## rocksalt neodymium monoselenide [Fm-3m]
r2SCAN+rVV10 results
density: 7.02 g/cm³
energy above competing phases: -72 meV/atom
states at Fermi level: 0.49 per eV per atom

## trigonal platinum(IV) sulfide (PtS$_2$) [P-3m1]
HSE06+D3 results
computed band gap: 0.70 eV
measured: band gap 0.95 eV